First-principles data

vdW-DF-cx predicts that HgS [P63/mmc] has a formation enthalpy of -0.28 eV/atom. As measured, HgS (P3121) has a formation enthalpy of -0.302 eV/atom (298 K, red form).
MACE-MPA-0 (machine-learned potential) gives Mg4GaPb [R-3m] a total energy with respect to the P4/mmm-ordered phase of -2.115 meV per atom.